Calculated properties

Crystal  Space group  Case  Functional  Result
tetragonal NiCoFeMn  I-4m2, No. 119  (100) face, 3.5-Å-thick slab  DFT-r2SCAN  work function 4.43 eV
orthorhombic ZnCdS$_{2}$  Pna2$_{1}$, No. 33  (110) face, 10.3-Å-thick slab  vdW-DF2  electron affinity 4.76 eV